Computed values

At the CAM-B3LYP level, trigonal GaAl2PSb2 (P3m1) shows a theoretical largest spacing between adjacent energy levels near the Fermi level of 3.408 eV and a theoretical highest occupied to lowest unoccupied eigenvalue gap of 3.408 eV. According to HISS, a two-dimensional structure of orthorhombic ordered ScOCl0.5Br0.5 (Pmm2) (1-layer) has a theoretical minimum direct band gap of 5.712 eV and a hole effective mass m_h* harmonically averaged over directions of 1.006 m0. According to HSE06, orthorhombic ordered In0.5Ga0.5As (Cmmm) has an E_form of -0.33 eV per atom. According to r2SCAN, Zn_{Cu} in tetragonal Hf3Cu (P4/mmm) (1 in every 8 substituted) has a density of states within about 0.4 eV of the Fermi energy of 0.870 states/eV per atom. At the HSE06 level, the (10-10) surface of YCu3Ga2 (P63/mmc) (7.1 Å film) shows a density of states within about 0.2 eV of the Fermi energy of 0.297 states/eV per atom. When Ta2O5 (phase not stated) is measured, the electron affinity is 3.2 eV. According to rMGGAC, the (001) surface of B-Ta2O5 (C2/c) (8.0 Å film) has an electron affinity χ of 5.24 eV. According to BEEF-vdW, Te_{Se} (site 1 of 2) in 4Hb-TaSe2 (P63/mmc) (1 in every 24 substituted) has a density of states within about 0.4 eV of the Fermi energy of 0.556 states/eV per atom. According to optB86b-vdW, tetragonal LaNiSiN (P4/nmm) (remark: doubtful: it includes the strain energy of another functional's geometry) has an E_form of -1.20 eV per atom. At the r2SCAN+D3(BJ)-ATM level, Ga_{Mg} in pseudobrookite-type MgTi2O5 (25% Ga-doped) shows a total magnetic moment per cell of 1 Bohr magnetons and a highest spin magnetic moment among all atomic sites of 0.125 Bohr magnetons. In the lab, BaF2 (Fm-3m) shows a band gap of 10.59 eV. At the PBEsol+SOC level, cubic BaF2 (Fm-3m) shows a theoretical band gap of 6.66 eV. According to r2SCAN, the (110) surface of cubic ScPdAuZn (F-43m) (film 13.5 angstroms in thickness) has an average nearest-neighbour interatomic distance of 2.723 Å, a film thickness (nucleus to nucleus) of 11.45 Å and a closest atom–atom distance of 2.625 Å. At the r2SCAN+SOC level, the (110) surface of LaYRuPd (F-43m) (4.9 Å film) shows a vacuum work function of 2.99 eV. According to r2SCAN+rVV10, tetragonal SrNiSnPb2 (I4mm) has a density of states within about 0.4 eV of the Fermi energy of 0.384 states/eV per atom. According to HSE06, Ir_{V} in zircon-type GdVO4 (1 in every 6 substituted) (remark: doubtful) has a theoretical largest spacing between adjacent energy levels near the Fermi level of 2.026 eV. According to PBEsol, monoclinic RbCr5S8 (C2/m) has a highest spin magnetic moment among all atomic sites of 2.862 Bohr magnetons. According to mBEEF, V_{Cd}^{×} in beta-UCdO4 (24-atom cell, chemical potentials of the pure elements) (remark: doubtful: it includes the strain energy of another functional's geometry) has a formation energy of 5.46 eV. At the r2SCAN level, Ge6Sn3SiC6 (Pm) shows a ρ of 5.925 g cm⁻³, an average nearest-neighbour interatomic distance of 2.072 Å, a length of lattice vector a of 6.060 Å, a cell length b of 7.119 Å, a c of 6.135 Å and a β (conventional cell) of 109.1 deg. According to HSE06, the (100) surface of tetragonal NaH3ZnO3 (P42bc) (film 10.7 angstroms in thickness) has a theoretical minimum direct band gap of 4.396 eV. According to PBEsol+DMFT, tetragonal Sr2NbO4 (I4/mmm) has a largest paramagnetic-state d-shell local moment at long times of 0.374 Bohr magnetons and an instantaneous d-shell moment (maximum over sites) of 1.493 Bohr magnetons. According to r2SCAN+D3(BJ), S substituting for O (site 3 of 3) in Sr2InSbO6 (P21/c) (1 in 24) has an energy of substitution of 3.65 eV. At the HSE06 level, the (0001) surface of rhombohedral Sc4Co2Cu (R-3m) (film 7.0 angstroms in thickness) shows a density of states within about 0.2 eV of the Fermi energy of 0.756 states/eV per atom. At the PET-OMat-S (machine-learned potential) level, orthorhombic Sc2PtNiZn4 (Amm2) shows an E_form of -0.53 eV per atom. At the r2SCAN+SOC level, tetragonal Y4Ag (I4/m) shows a density of states within about 0.4 eV of the Fermi energy of 1.250 states/eV per atom. At the HISS level, the (101) surface of tetragonal Ca5PdAg4 (P4/mmm) (film 3.5 angstroms in thickness) shows a density of states within about 0.2 eV of the Fermi energy of 0.656 states/eV per atom.